First-principles data

crystal, case, method, remark, result
OH adsorbed on α-quartz SiO2(0001) with 9.7 F per nm², "coverage 0.70 per nm², intact", ωB97M-V//r2SCAN+rVV10, not checked against measurements, adsorbate binding energy E_b (more negative = stronger binding) -0.23 eV
"pyridine adsorbed on fluorinated anatase TiO2(001), with 4.7 terminal F per nm²", molecularly adsorbed at 0.78 per nm², r2SCAN+rVV10, not checked against measurements; the real surface's reconstruction is left out, adsorbate binding energy E_b (more negative = stronger binding) -1.46 eV
"SiH2(NEt2)2 adsorbed on fluorinated rutile SnO2(110), with 4.7 terminal F and 4.7 bridging F per nm²", "coverage 0.58 per nm², intact", rev-vdW-DF2//r2SCAN+rVV10, "not checked against measurements; its spin isn't that in which it was relaxed; the gap nearly closes, so it's sensitive to the cell and method; depends on the slab's thickness; at best metastable, as a reacted form is lower in r2SCAN+rVV10", adsorbate binding energy E_b (more negative = stronger binding) -1.97 eV
"ZrCp(NMe2)3 adsorbed on Si(111), with one Cl on each top Si atom", molecularly adsorbed at 0.87 per nm², r2SCAN+rVV10, "not checked against measurements; the gap nearly closes, so it's sensitive to the cell and method", adsorbate binding energy E_b (more negative = stronger binding) -0.61 eV
HCl/Si-terminated NbSi2(10-12) with an Cl precoverage of 5.2 nm⁻², surface cell area 1.53 nm², rev-vdW-DF2, this method missed its lab check on clean surfaces, "adsorption energy ΔE_ads (exothermic negative) -0.34 eV; E_ads − E_ads(clean surface), positive if weaker -0.10 eV"
H2O2 adsorbed on Rh(111) precovered with 1.9 (MeCp) per nm², 1.57 nm² cell, rev-vdW-DF2, this method missed its lab check on clean surfaces, adsorption energy ΔE_ads (exothermic negative) -0.72 eV
SiH2Cl2 adsorbed on a β-Si3N4(10-10) surface terminated with 4.5 NH2 nm⁻² and 4.5 NH nm⁻², molecularly adsorbed at 0.76 per nm², r2SCAN+rVV10, not checked against measurements, adsorbate binding energy E_b (more negative = stronger binding) -0.91 eV
Al(CH3)2Cl adsorbed on Al/Cu-terminated η2-CuAl(001) (axes b < c < a), -, r2SCAN+rVV10//rev-vdW-DF2, the same calculation in rev-vdW-DF2 missed its lab check, "adsorption energy ΔE_ads (exothermic negative) -1.83 eV; formation energy relative to Al(s), CH4(g), HCl(g) and H2(g) -1.61 eV"
NH3 adsorbed on Cl-precovered Ru(0001) with 6.9 Cl atoms per nm², surface cell area 1.02 nm², r2SCAN+rVV10//rev-vdW-DF2, the same calculation in rev-vdW-DF2 missed its lab check on clean surfaces, "adsorption energy ΔE_ads (exothermic negative) -1.27 eV; E_ads − E_ads(clean surface), positive if weaker 0.03 eV"
WF6 on clean ZrN(100), molecularly adsorbed at 0.73 per nm², rev-vdW-DF2, the same calculation in r2SCAN+rVV10 missed its lab check, adsorbate binding energy E_b (more negative = stronger binding) -4.39 eV
N2H4 on amorphous HfO2 with fluorine at 6.7 per nm², molecularly adsorbed at 0.84 per nm², ωB97M-V//r2SCAN+rVV10, "not checked against measurements; one small patch, and a learned potential made the glass; the surface is metastable, as it has a lower form; a bond of the surface opens", adsorbate binding energy E_b (more negative = stronger binding) -1.83 eV
"HNMe2 adsorbed on InP(100)-(2×2), ending in P dimers with one H each", molecularly adsorbed at 0.72 per nm², ωB97M-V//r2SCAN+rVV10, not checked against measurements, adsorbate binding energy E_b (more negative = stronger binding) -0.69 eV
"SiH2(NHtBu)2 adsorbed on W(110), with half a layer of O in threefold hollows (2×1)", "coverage 0.59 per nm², intact", rev-vdW-DF2, "not checked against measurements; at best metastable, as a reacted form is lower in r2SCAN+rVV10", adsorbate binding energy E_b (more negative = stronger binding) -1.25 eV
"TEGa/Ta(110), bare surface", molecularly adsorbed at 0.81 per nm², r2SCAN+rVV10, "this method missed its lab check; at best metastable, as a reacted form is lower in r2SCAN+rVV10", adsorbate binding energy E_b (more negative = stronger binding) -2.61 eV
"SiMe2(NMe2)2 adsorbed on hydroxylated β-Ga2O3(010), with 5.8 terminal OH and 5.8 bridging OH per nm²", molecularly adsorbed at 0.73 per nm², r2SCAN+rVV10, not checked against measurements, adsorbate binding energy E_b (more negative = stronger binding) -1.04 eV
"atomic N adsorbed on fluorinated α-Al2O3(1-102), with 8.2 terminal F and 8.2 bridging F per nm²", adsorbate density 0.82 nm^-2, HSE06-D3//r2SCAN+rVV10, "not checked against measurements; the surface is metastable, as it has a lower form", adsorbate binding energy E_b (more negative = stronger binding) -0.06 eV; adsorption energy referenced to half a gas-phase N2 molecule 4.84 eV